DFT results

Formula  System  Functional  Remark  Result
vacancy-compensated Ba-doped Pca2₁ Hf0.5Zr0.5O2, Ba on 3.12% of cation sites and vacancies on 1.56% of O sites  (111) film, +3% biaxial strain, one Zr16Hf15BaO63 SQS  r2SCAN+rVV10  -  CN_eff(Ba) 7.1; average bond length of Ba 2.617 Å; CN_eff(Hf) 6.4; average bond length of Hf 2.137 Å; CN_eff(Zr) 6.3; average bond length of Zr 2.149 Å
perovskite SrTiO3 with 1 Ba for Sr in 8 formula units  stress-free, space group R3m  r2SCAN+rVV10  not checked against measurements  CN_eff(Ba) 12.0; largest barium shift from the ideal position 0.04 Å; average Ti bond length 1.950 Å; shortest Ti–X bond (X = any bonded atom) 1.900 Å; CN_eff(Ti) 5.9; largest titanium shift from the ideal position 0.09 Å
Ca-substituted perovskite BaTiO3 (2 Ca on Ba sites per 8 formula units)  one special quasirandom structure, stress-free, space group P4mm  r2SCAN+rVV10  not checked against measurements  CN_eff(Ba) 11.8; largest barium shift from the ideal position 0.11 Å; average Ti bond length 1.948 Å; shortest Ti–X bond (X = any bonded atom) 1.826 Å; CN_eff(Ti) 5.4; largest titanium shift from the ideal position 0.19 Å
tetragonal (P42/nmc) ZrO2 with Ba on 3.12% of the cation sites and compensating vacancies on 1.56% of the O sites  clamped to the polar phase's (111) plane at -3% biaxial strain, in its own lowest orientation, one quasi-random Zr31BaO63 cell  r2SCAN+rVV10  the tetragonal cell is distorted, and is tetragonal only on average  CN_eff(Ba) 7.2; average bond length of Ba 2.584 Å; CN_eff(Zr) 6.3; average bond length of Zr 2.134 Å; CN_eff(O) 3.2; average bond length of O 2.138 Å
(110) superlattice composed of the perovskites SrTiO3 and BaTiO3  Pm structure, 3/1 cation layers per period, no external stress  r2SCAN+rVV10  not checked against measurements  CN_eff(Ba) 12.0; largest barium shift from the ideal position 0.05 Å; average Ti bond length 1.952 Å; shortest Ti–X bond (X = any bonded atom) 1.882 Å; CN_eff(Ti) 5.8; largest titanium shift from the ideal position 0.11 Å
vacancy-compensated Ba-doped Pca2₁ HfO2, Ba on 3.12% of cation sites and vacancies on 1.56% of O sites  εxx = εyy = -1% referred to the polar phase's (111) plane, this phase's own lowest-energy orientation, one SQS realization, Hf31BaO63  r2SCAN+rVV10  -  CN_eff(Ba) 6.9; average bond length of Ba 2.581 Å; CN_eff(Hf) 6.7; average bond length of Hf 2.122 Å; CN_eff(O) 3.3; average bond length of O 2.122 Å